We ran r2SCAN on Zr3Co8Ga in No. 160 and found that its largest site-resolved magnetic moment is 1.54 Bohr magnetons, its spontaneous magnetization is 0.67 T, its magnitude of the spin polarization at the Fermi level is 52 % and its energetic preference for ferromagnetism over the lowest-lying alternative ordering is 36 meV per magnetic atom.
We ran r2SCAN on Rb4PaO5 in No. 79 and found that its density is 5.09 g/cm³, its energy above the convex hull of competing phases is 84 meV per atom, its cohesive energy E_c is 4.60 eV per atom and its total DOS at the Fermi energy is 0.91 per eV per atom.
When Hg2ZnS3 in No. 44 is calculated with DD-RSH-CAM with spin-orbit coupling, the calculated bandgap energy is 1.37 eV.
We ran r2SCAN on Y4NiS3 in No. 221 and found that its average volume per atom is 21.4 Å³/atom.
We ran HSE06 on CaZn2P2 in P-3m1 and found that its calculated direct gap E_g^dir is 1.97 eV.
When Gd4TiO4Se4 in No. 12 is calculated with r2SCAN, the G is 42 GPa and the modulus of elasticity is 108 GPa.
We ran strained cells' levels (r2SCAN, without spin-orbit coupling) on SrGa4Se7 in Pmn21 and found that its deformation potential constant for holes is 2.4 eV.
When YZnPO in No. 166 is calculated with an optimally tuned hybrid (PBE-based), the SR exact-exchange weight from optimal tuning is 21.9 % and the spread of the Wannier function used for tuning is 3.91 Å².
When Ba8AgGa2 in No. 12 is calculated with r2SCAN+rVV10, the average volume per atom is 46.6 Å³/atom.
We ran r2SCAN on the (210) surface of Tb2Al in Pnma and found that its WF is 3.51 eV.
We ran r2SCAN+U on CuFeV4O12 in C2 and found that its B_0 is 64 GPa.
We ran r2SCAN+DMFT at 600 K with a fixed double counting on Ca2Co12P7 in No. 174 and found that its change in resistivity ρ on lowering the assumed scattering rate from Γ to Γ/10 is 44 % and its κ_el (DMFT, PM phase, T = 600 K) is 6.7 W/m·K.
We ran HSE06 on AlSbO3 in No. 54 and found that its E_form is -2.13 eV per atom.
We ran r2SCAN on the (201) surface of Cu3TeS2 in C2/m and found that its WF is 5.64 eV.
We ran r2SCAN+rVV10 on FeGa2Se4 in No. 164 and found that its G is 20 GPa and its modulus of elasticity is 52 GPa.
When IrSi in No. 198 is calculated with r2SCAN, with independent particles, the optical constant k of the film at 365 nm is 2.11 and the film refractive index at 365 nm is 3.64.
When CdGa4Sb4Se in No. 160 is calculated with HSE06+D3, the calculated bandgap energy is 0.95 eV.
When CuSc2Se4 in No. 227 is calculated with r2SCAN+rVV10, the magnetic moment is 0.00 Bohr magnetons per atom.
We ran r2SCAN on SmPtGa in No. 62 and found that its r2SCAN superconducting gap anisotropy on the Fermi surface is 21 %, its clean-limit coherence length (r2SCAN) is 295 nm, its defect-free London length λ_L with the r2SCAN functional is 65 nm, its electron–phonon coupling constant times mean square phonon energy in r2SCAN is 79 meV² and its logarithmically averaged phonon energy ħω_log is 9.2 meV.
When Sm-type Li is calculated with r2SCAN, with independent particles, the optical constant k of the film at 193 nm is 0.65 and the film refractive index at 193 nm is 0.36.
When Mg2GaSbO6 in No. 146 is calculated with HSE06, the E_form is -2.13 eV per atom.
When Pd2Sn in Pnma is calculated with r2SCAN, quasi-harmonic to first order, the average linear CTE at 300 K (r2SCAN) is 14.75 10⁻⁶/K, the average linear thermal expansion coefficient from 300 to 1000 K calculated with r2SCAN is 15.1 10⁻⁶/K, the Grüneisen γ (300 K, r²SCAN) is 2.55 and the thermal pressure coefficient αK_T at 300 K calculated with r²SCAN is 6.12 MPa/K.
When V8Rh in I4/mmm is calculated with r2SCAN, the G is 52 GPa.
We ran r2SCAN+U on Sr5Cu2O8 in No. 139 and found that its density is 5.42 g/cm³ and its energy above the convex hull of competing phases is 39 meV per atom.
We ran r2SCAN with independent particles and HSE06's gap, where absorption reaches 1 per μm on Sb2TeSe2 in No. 160 (remark: by direct transitions alone, 0.02 eV above the indirect gap) and found that its absorption onset (α = 1 μm⁻¹) is 0.47 eV.
When Ta2Cu in No. 140 is calculated with r2SCAN, the B_0 is 213 GPa.
When ZrNb2Al4 in No. 139 is calculated with r2SCAN with the coupling to phonons, the r2SCAN electronic specific heat coefficient γ, including any spin-orbit correction is 2.97 mJ/(mol K²).
We ran r2SCAN on Ag2MgSiTe4 in No. 121 and found that its lattice thermal conductivity along the most conductive direction at 300 K (BTE, r2SCAN) is 1.29 W/m·K.
When CaMg2Sb2 in No. 164 is calculated with HSE06, the magnetic moment is 0.00 Bohr magnetons per atom.
We ran HSE06 on BaInGeH in No. 156 and found that its calculated bandgap energy is 0.79 eV.
We ran HSE06 on In2TiO5 in No. 62 and found that its calculated direct gap E_g^dir is 3.71 eV and its calculated band-gap energy (incl. SOC) is 3.69 eV.
We ran r2SCAN on Mn4RuGe in No. 65 and found that its E_form is -0.13 eV per atom.